First-principles data

HSE06 hybrid DFT gives a H–vacancy defect pair (H_i–V_Si) in silicon (in its lowest form at each charge) a formation energy relative to the unstrained crystal at -1.5% hydrostatic volume strain, defect charge 0 of -101 meV, a formation energy relative to the unstrained crystal at +1.5% hydrostatic volume strain, defect charge 0 of 77 meV, a strain-induced change in formation energy of the defect in charge state 0, most favourable orientation, (001) biaxial strain of -2% of -487 meV, a strain-induced change in formation energy of the defect in charge state 0, most favourable orientation, (001) biaxial strain of +2% of -30 meV, a formation enthalpy change of the defect in charge state 0 with uniaxial loading along [110] to -1% strain, preferred orientation of -203 meV and a formation enthalpy change of the defect in charge state 0 with uniaxial loading along [110] to +1% strain, preferred orientation of -17 meV.
collision-limit rate theory on ωB97M-V//ωB97X-D3(BJ) gives the gas-phase ligand exchange SiH3N(CH3)2 + AlI3 → SiH3I + Al(N(CH3)2)I2 (remark: not checked against measurements; no saddle was found, and the real rate may be far lower; the pair may be trapped as a complex) a log10 of an upper limit on the reaction probability per collision at 100 °C in the high-pressure limit of -2.3, a log10 of an upper limit on the reaction probability per collision at 200 °C in the high-pressure limit of -2.0, a log10 of an upper limit on the reaction probability per collision at 300 °C in the high-pressure limit of -1.7 and a log10 of an upper limit on the reaction probability per collision at 400 °C in the high-pressure limit of -1.5.
CCSD(T)//ωB97X-D3(BJ) predicts that the gas-phase dissociative electron attachment e⁻ + SiMe3(NHSiMe3) → SiMe3 + NHSiMe3⁻ (remark: not checked against measurements) has a reaction threshold energy from thermochemistry at 0 K of 3.12 eV.
r2SCAN meta-GGA gives a Ga atom (bonded to 4 O; to 5 O without the defect; 3.07 Å from the defect) at an O vacancy holding two H (charge 0; as two H on metals; the missing O was bonded to 2 In and 1 Ga; nearest metals In at 1.8 Å, Ga at 2.1 Å, In at 2.4 Å, Ga at 3.1 Å and Zn at 3.4 Å) in amorphous InGaZnO_x (In/Ga/Zn molar ratio 3/1/2) (remark: such values missed their lab check; a learned potential made the glass; includes a lasting rearrangement of the glass) a ⁷¹Ga quadrupolar coupling constant C_Q of 18.6 MHz and an electric-field-gradient (EFG) asymmetry η of 0.87.
r2SCAN+rVV10 gives a Ga atom (bonded to 3 C, and to O of the surface) of intact adsorbed GaMe3 on pristine (0001) facet of α-phase Al2O3 (coverage 0.73 per nm²) (remark: at best metastable, as a reacted form is lower) a shortest Ga-C bond distance of 1.98 Å, a maximum Ga–C bond length of 2.20 Å, a Ga–O(surf) bond length of 2.00 Å and a z coordinate relative to the highest non-hydrogen atom of the slab without adsorbate of 1.8 Å.
scalar-relativistic MP2 predicts that a neutral Fe atom interacting with a neutral Sr atom in vacuum (lowest electronic state found, relative to the separate atoms) (remark: not checked against measurements) has an interatomic potential at 1 Å of 101.5 eV, an interatomic potential at 1.1 Å of 60.42 eV, an interatomic potential at 2.2 Å of 0.430 eV and an interatomic potential at 2.4 Å of 0.209 eV.
HSE06 on r2SCAN geometries predicts that an In atom (neighbours O at 2.09, 2.09, 2.14, 2.25 and 2.41 Å; nearest metal Ga at 3.13 Å; 4.89 Å from the defect) at an O vacancy (charge +1; the missing O was bonded to 3 Ga; nearest metals Ga at 1.8 Å, Ga at 2.0 Å, Ga at 2.2 Å, Zn at 2.9 Å and Ga at 2.9 Å) in amorphous InGaZnO_x (In/Ga/Zn molar ratio 1/4/1) (remark: a learned potential made the glass; it may ionize in a larger cell; this form is never the stable one in HSE06) has an integrated s spin density within the atom's PAW sphere of 0.003 electrons, an α minus β p-electron population in the atom's PAW sphere of 0.000 electrons and a net spin of d character in the atom's projector augmented-wave sphere of 0.000 electrons.
PBE0-D3(BJ)//ωB97X-D3(BJ) predicts that dissociative electron attachment to gas-phase CHF2CF2CHF2 yielding CHF2CF2CF2⁻ + H (parent molecule: 1,1,2,2,3,3-hexafluoropropane) (remark: not checked against measurements) has a reaction threshold energy from thermochemistry at 0 K of 2.51 eV.
rev-vdW-DF2 on r2SCAN+rVV10 geometries gives one H2 molecule in amorphous fluorinated silicon oxide (SiOF) with 7 at.% fluorine (simulation cell Si36F8O68) (at one cell's lowest site, centred 2.77 Å from the nearest atom of the undisturbed glass, closest contact H to F 2.61 Å) (remark: not checked against measurements; the glass is a bond-switching model) a solution energy (relative to the free gas, negative if bound) of -0.10 eV.
optB88-vdW//rev-vdW-DF2 gives the surface step CH3C(C)C(C)CH2* + O* → CH2C(C)C(C)CH2* + OH* on the (0001) face of ruthenium (remark: the same calculation in rev-vdW-DF2 missed its lab check) an activation energy relative to the separately adsorbed reactants of 1.63 eV.
r2SCAN+rVV10 gives an adatom of H on free-standing monolayer WS2 (2H) under 2% biaxial compression (remark: not checked against measurements) a neutral defect formation energy referenced to H2 gas of 1.90 eV.
RPBE//rev-vdW-DF2 predicts that the reaction HF* + O* → OH* + F* on Rh(211) (remark: a lower minimum lies just before the saddle) has an activation energy relative to the separately adsorbed reactants of 0.03 eV.
BEEF-vdW on rescaled rev-vdW-DF2 geometries gives Pt incorporated at one Si lattice site in the uppermost plane of the Si-terminated (111) facet of C54 TiSi2 (axes a < b < c) (remark: the same calculation in rev-vdW-DF2 missed its lab check on pure metals; the clean surface is partly reconstructed; metastable, as the impurity lies lower away from the site) a Pt_Si defect formation energy with chemical potentials from solid Pt and solid Si of 0.15 eV and an energy of the impurity at this site relative to the same kind of site 4.4 Å deep (negative means more stable here) of -0.28 eV.
r2SCAN+rVV10 predicts that a freestanding anatase (I41/amd) TiO2 (100) slab with 8 cation layers (2×1 cell, with 7 HF taken up on each face per 72 Å² cell) (remark: the same calculation in HSE06 missed its lab check; some molecules are loosely bound and turn easily; sensitive to the arrangement of H; the k-mesh can miss a band edge) has an ionisation energy I from bulk Ev (mean of top and bottom faces) of 8.47 eV.
r2SCAN + spin-orbit coupling predicts that intermetallic LaSn [Cmcm, No. 63] (r2SCAN structure, axes c < a < b) has an average Fermi velocity of 3.92 ×10⁵ m/s.
HSE06 on r2SCAN geometries gives a Ga atom (bonded to 4 O; 2.65 Å from the defect) at interstitial H (charge -1; as a hydroxyl; nearest metals Zn at 2.5 Å, Ga at 2.7 Å, Zn at 2.7 Å, In at 2.8 Å and Zn at 2.8 Å) in non-crystalline InGaZnO4 (remark: such values missed their lab check; a learned potential made the glass; metals trap two of the electrons, and in HSE06 such forms are almost never as stable as charge +1; includes a lasting rearrangement of the glass) a ⁷¹Ga quadrupolar coupling constant C_Q of -15.1 MHz.
RPBE ΔSCF on r2SCAN+rVV10 geometries gives a surface Ir atom (bonded to O and 9 Ir, and to C of the adsorbate; 1.1 Å below the adsorbate-free surface's top heavy atom; one of 2 alike) beside intact adsorbed CH2 on Ir(111) with one fcc-bound O atom per four top-layer Ir atoms (2×2 periodicity) (coverage 0.98 per nm²) (remark: partly dissociated, with a bond stretched by over 18%; at best metastable, as a reacted form is lower) an Ir 4f7/2 BE (vs. EF, one-point calibration to experiment) of 60.98 eV and an Ir 4f7/2 relative binding energy (substrate line set to zero) of 0.17 eV.
r2SCAN meta-GGA predicts that the body-centred cubic Mo(110) contact with a 7-atomic-layer rocksalt-structure TiN(111) interlayer, Ti-terminated (listed from the bottom up, matched at 10:9:10 surface cells, strained by up to 0.9%, close-packed rows parallel) (remark: an idealized interface) has an upper-interface interlayer spacing, TiN–Mo of 2.34 Å, a minimum N-Mo distance at the interface between the TiN and the upper Mo of 3.57 Å and a minimum Ti-Mo distance at the interface between the TiN and the upper Mo of 2.71 Å.
PBE0-D3(BJ)//ωB97X-D3(BJ) gives gaseous SeHCl (name: chlorohydridoselenium) (remark: not checked against measurements) a VIE of 9.46 eV, an AIE of 9.37 eV, a vertical EA of 0.46 eV and a vertical electron detachment energy of the anion of 3.12 eV.
transition-state theory on r2SCAN+rVV10 gives the reaction Si-N + HF → Si-F + H-N of one molecule with one Si-N bond in glassy Si4O5N2 (at one 1.73 Å bond picked as typical, with the attacked Si bonded to 2 O and 2 N, and the leaving N to 3 Si at angles of 107° and 129° to the bond) (remark: not checked against measurements; a learned potential made the glass; the attacked bond doesn't fully break; no tunnelling or back reaction) a log10 of the pre-exponential factor in s⁻¹ at 25 °C, including the zero-point contribution of 13.4, a log10 rate coefficient (s⁻¹, molecule already at the bond, 400 °C) of 2.7, a log₁₀ k_eff (effective rate per bond in s⁻¹, equilibrium with 1 bar gas, 400 °C) of -1.0, a log10 of the pre-exponential factor in s⁻¹ at 400 °C, including the zero-point contribution of 12.6, a log10 rate coefficient (s⁻¹, molecule already at the bond, 900 °C) of 6.6 and a log₁₀ k_eff (effective rate per bond in s⁻¹, equilibrium with 1 bar gas, 900 °C) of 1.8.
HSE06 on r2SCAN geometries gives an O atom (neighbours Zn at 1.96 Å (which has 3 O), In at 2.10 Å (6 O), Zn at 2.10 Å (5 O), In at 2.21 Å (5 O); 3.01 Å from the defect) at an O vacancy (charge +1; the missing O was bonded to 2 In and 2 Zn; nearest metals Zn at 1.7 Å, In at 2.1 Å, In at 2.2 Å, Zn at 2.9 Å and Zn at 3.4 Å) in amorphous InGaZnO_x (In/Ga/Zn molar ratio 5/1/3) (remark: not checked against measurements; a learned potential made the glass; the structure isn't a minimum in HSE06; it may ionize in a larger cell; this form is never the stable one in HSE06) an isotropic ¹⁷O hyperfine constant a_iso of -41.4 MHz, a ¹⁷O hyperfine principal value (smallest in magnitude) of -34.1 MHz, an oxygen-17 principal hyperfine parameter A of intermediate magnitude of -34.3 MHz and a largest-magnitude principal value of the ¹⁷O hyperfine tensor of -55.9 MHz.
r2SCAN with HSE06 band edges gives interstitial Ar (Ar_i) in gallium nitride (with the pure elements as reservoirs) (remark: a lower state may be missing; not checked against measurements) a defect formation enthalpy with the Fermi energy at midgap of 9.91 eV and a favored charge state for the Fermi level at the gap center of 0.00 e.
transition-state theory on rev-vdW-DF2//r2SCAN+rVV10 gives the reaction [C2F3O2]* + Ru(tmm)(CO)3 → [C2F3O2]Ru(tmm)(CO)2* + CO (Ru(tmm)(CO)3 = tricarbonyl(trimethylenemethane)ruthenium) at a full inhibitor layer of CF3COOH (bound by CF3COOH → C2O2F3* + ½ H2; 6.1 per nm²), less one molecule per cell, on Cu (111), bare (1.48 nm² cell, gas at 10 Pa) (remark: not checked against measurements; no saddle was found; the products lie above the transition state; with estimated vibrations) a log₁₀ of the net reaction rate per surface site (s⁻¹) at 150 °C, side reactions ignored of -24.1, a log₁₀ of the net reaction rate per surface site (s⁻¹) at 250 °C, side reactions ignored of -19.5 and a log₁₀ of the net reaction rate per surface site (s⁻¹) at 350 °C, side reactions ignored of -16.4.
TASK predicts that a stack of amorphous SiO2 on β-Ga2O3(010) (interface 1) (remark: one small model of the interface; the same calculation in HSE06 missed its lab check) has a valence band offset (VBM of β-Ga2O3 less that of amorphous SiO2) of 0.62 eV and a conduction band offset (CBM of amorphous SiO2 less that of β-Ga2O3) of 3.66 eV.
r2SCAN+rVV10 gives isolated Ni atom on free-standing monolayer 1H-MoS2 with one Nb-for-Mo substitution (remark: this method missed its lab check; the path crosses beside the opening) an energy at the top of the pass-through barrier, relative to the atom far from the sheet of -0.46 eV, a ΔETS for passing through the sheet (ref. bulk Ni) of 4.39 eV and an ETS for penetration vs. adatom on the pristine sheet of 2.81 eV.
DD-r2SCAN gives Cu on In's site in bixbyite In2O3 [Ia-3] (in its lowest form at each charge) (remark: the spin is unsure; the supercell may bias an open shell's anisotropy; not checked against measurements) a lowest diagonal component of the elastic dipole tensor in its principal axes, for charge state +1 and a Fermi level at the valence band edge (positive if it swells the crystal) of -9.0 eV, an intermediate principal value of the elastic dipole tensor (positive = expansive) for charge state +1, Fermi level at the VBM of -8.0 eV and an elastic dipole tensor, max. principal value (q = +1, EF at VBM, > 0 for expansion) of -5.6 eV.
rev-vdW-DF2//r2SCAN+rVV10 predicts that the reaction OH(surface) + HF(g) → F(surface) + H2O(g) on hydroxylated rutile SnO2(110), with 4.7 terminal OH and 4.7 bridging OH per nm², after replacing 2.3 OH per nm² by F (1.29 nm² cell) (remark: not checked against measurements; sensitive to the slab's thickness) has a mean energy change of the reaction on going from zero to this coverage of -0.19 eV and an interval-averaged reaction energy (coverage from 0.8/nm² to the current coverage) of -0.19 eV.
PBE0-D3(BJ) on r2SCAN+rVV10 geometries predicts that the reaction Si-H + H2O → Si-OH + H2 of one molecule with one Si-H bond in hydrogenated amorphous silicon, with 10% H (modelled as H12Si108) (at the bond with the lowest transition state found) (remark: barely checked against measurements; a learned potential made the glass; probably about 0.2 eV too low, to judge by coupled cluster on molecules) has an energy barrier relative to the most stable pre-reaction complex at the bond of 1.69 eV.
GGA-PBEsol predicts that Li and Hf co-doped wurtzite GaN (12.5% and 25% of cation sites, respectively) (stress-free, one quasi-random Ga30Hf12Li6N48 cell, single domain) (remark: not checked against measurements) has a piezoelectric coefficient e33 of 2.84 C m⁻², a piezoelectric coefficient e31 of -0.52 C m⁻², a piezoelectric coefficient e15 of -0.19 C m⁻² and a clamped-film piezoelectric coefficient e31,f of -2.47 C m⁻².
DFT-LDA gives the layered Ruddlesden-Popper perovskite Ba2HfO4 ((001) film at -2% biaxial strain, space group I4/mmm, the ideal Ruddlesden-Popper cell's axes a ≤ b) (remark: not checked against measurements) a length of lattice vector a of 4.033 Å, a b-axis lattice constant of 4.033 Å, a length of lattice vector c of 13.405 Å, a cell volume divided by the number of formula units of 109.00 Å^3 and an average cation–anion–cation bond angle between linked octahedra of 180.0 degrees.
BEEF-vdW on rescaled rev-vdW-DF2 geometries gives substitutional In at a site 3.0 Å below the Mo(100) surface (remark: the same calculation in rev-vdW-DF2 missed its lab check on pure metals) a ΔE for host + InH3(g) → host with In in place of one Mo + 3/2 H2(g) + Mo(s) of -1.00 eV and an energy of the impurity at this site relative to the same kind of site 4.6 Å deep (negative means more stable here) of -0.43 eV.
optB88-vdW//rev-vdW-DF2 predicts that the reaction CCO* → C2* + O* on Pt(111) (remark: not checked against measurements) has an energy change of the surface reaction, each species adsorbed on its own of 2.45 eV.